First-principles data

rhombohedral W₃NbS₈ (R3̄m); SevenNet-0 (machine-learned potential) (remark: doubtful: it includes the strain energy of another functional's geometry); formation energy referenced to the R3̄m phases of NbS₂ and WS₂: 5.782 meV per atom